DFT results

crystal, symmetry, system, functional, remark, isotropic component of the chromium-53 hyperfine tensor [MHz], anisotropic hyperfine constant b of ⁵³Cr (A∥ = a + 2b) [MHz]
Si2N2O, Cmc21, "Cr on Si's site, charge +1, spin 1/2, about C1 symmetry, nucleus: Cr with 1 O at 1.70 Å and 3 N at 1.75 to 1.77 Å, part of the defect and with the most spin", HSE06, "transition-metal guests' couplings missed their lab check; the orbital term is left out, and may be large", 20.1, -20.5
diamond cubic elemental silicon, No. 227, "complex of a substitutional indium atom and interstitial chromium, charge +1, spin 2, about Cs symmetry, nucleus: Cr with 9 Si at 2.52 to 2.85 Å and 1 In at 2.61 Å, part of the defect and with the most spin", r²SCAN on HSE06 geometries, "transition-metal guests' couplings missed their lab check; the orbital term is left out, and may be large; in a test radical the isotropic part was over 25% off the all-electron value", 6.23, -2.09
diamond (carbon), -, "substitutional chromium atom, charge 0, spin 1, about Td symmetry, nucleus: Cr with 12 C at 1.78 to 2.57 Å, part of the defect and with the most spin", HSE06, "transition-metal guests' couplings missed their lab check; the orbital term is left out, and may be large", 7.29, 0.00